DFT results

Co3CdN (Pm-3m), (111) surface, ending in Co3Cd over N
functional: r2SCAN meta-GGA
work function: 4.7 eV

Yb8Si11 (Imm2), (001) surface, ending in 2 Yb over 2 Si
functional: r2SCAN meta-GGA
work function: 2.2 eV

MgAl2Te4 (I-4, No. 82), (001) slab, top layer half a layer of Al, then 2 Te
functional: r2SCAN+rVV10
work function: 5.2 eV

Ge7Si25 (P1, No. 1), (02-3) slab, top layer Ge2Si14, then Ge5Si11
functional: r2SCAN meta-GGA
work function: 4.8 eV

cubic double perovskite strontium chromium rhenium oxide, (110) slab, top layer half a layer of O, then Sr2CrReO2
functional: r2SCAN meta-GGA
work function: 3.9 eV

Co3Ni7 (C2/m), (11-2) surface, ending in Co3Ni7 over Co3Ni7
functional: r2SCAN meta-GGA
work function: 5.0 eV

Cu2MnAlSe4 (I-4, No. 82), (101) slab, top layer half a layer of Cu, then Se
functional: r2SCAN meta-GGA
work function: 5.8 eV

Au5Sn (R32, No. 155), (0001) slab, top layer Au2Sn, then 3 Au
functional: r2SCAN meta-GGA
work function: 4.7 eV

Y2BiO2 (I4/mmm), (103) surface, ending in O over Y2Bi
functional: r2SCAN meta-GGA
work function: 3.6 eV

ZnNi2O4 (I4_1/a, No. 88), (101) slab, top layer Ni, then Zn
functional: r2SCAN meta-GGA
work function: 3.0 eV

D03 Fe3Ge, (100) slab, top layer half a layer of Fe, then FeGe
functional: r2SCAN meta-GGA
work function: 4.2 eV

Cu2HgGeTe2S2 (Fmm2, No. 42), (113) slab, top layer Te, then Cu
functional: r2SCAN meta-GGA
work function: 4.8 eV

Heusler Ni2NbSn, (110) slab, top layer Ni2NbSn, then Ni2NbSn
functional: r2SCAN meta-GGA
work function: 4.6 eV

Ti2Pt2AlSb (I-42d, No. 122), (001) slab, top layer half a layer of Pt, then Ti2AlSb
functional: r2SCAN meta-GGA
work function: 4.2 eV

Ni2Si (Pnma), (100) surface, ending in Ni over Ni and Si
functional: r2SCAN meta-GGA
work function: 4.8 eV
experimental value: Ni2Si (Pnma): work function = 4.94 eV

YNiAl (P-62m, No. 189), (0001) slab, top layer Y3Ni, then Ni2Al3
functional: r2SCAN meta-GGA
work function: 3.2 eV

GeSiTe3 (P-31m), (10-11) surface, ending in Te over Ge
functional: r2SCAN+rVV10
work function: 4.8 eV

ThCr2B6 (Immm, No. 71), (011) slab, top layer B, then Th
functional: r2SCAN meta-GGA
work function: 3.3 eV

AgPSe (Pnma), (011) surface, ending in AgP over Se
functional: r2SCAN meta-GGA
work function: 5.3 eV

A15 V3Au, (100) slab, top layer V2Au, then V
functional: r2SCAN meta-GGA
work function: 4.4 eV

D1a WNi4, (121) slab, top layer WNi4, then WNi4
functional: r2SCAN meta-GGA
work function: 5.1 eV

Sr3Pd2Sb4 (C2/m, No. 12), (100) slab, top layer Sb, then Sb
functional: r2SCAN+rVV10
work function: 4.5 eV

Sr3Tl5 (Cmcm), (001) surface, ending in half a plane of Tl over SrTl3
functional: r2SCAN meta-GGA
work function: 3.6 eV

Ta3Mo5 (Immm, No. 71), (013) slab, top layer half a layer of Ta, then Ta and Mo
functional: r2SCAN meta-GGA
work function: 3.8 eV

TiTa2AlC2 (P63/mmc), (0001) surface, ending in Ta over C
functional: r2SCAN meta-GGA
work function: 5.0 eV

Sr5Sn3 (I4/mcm, No. 140), (001) slab, top layer half a layer of Sn, then 2 Sr
functional: r2SCAN meta-GGA
work function: 3.6 eV

Zr6Co7Al16 (Fm-3m), (111) surface, ending in 3 Zr over 3 Al
functional: r2SCAN meta-GGA
work function: 3.8 eV

LaPd4In2 (I4/mmm, No. 139), (101) slab, top layer half a layer of La, then In
functional: r2SCAN meta-GGA
work function: 3.5 eV

Ru2FeAl (Fm-3m, No. 225), (111) slab, top layer Al, then Ru
functional: r2SCAN meta-GGA
work function: 4.5 eV

Sr3Pt4Al4 (I-43m, No. 217), (100) slab, top layer 2 Pt, then 2 Al
functional: r2SCAN meta-GGA
work function: 4.0 eV

ScTi4N5 (Immm, No. 71), (011) slab, top layer half a layer of Sc, then N
functional: r2SCAN meta-GGA
work function: 2.1 eV

EuAuAs (P6_3/mmc, No. 194), (0001) slab, top layer half a layer of Eu, then AuAs
functional: r2SCAN meta-GGA
work function: 2.2 eV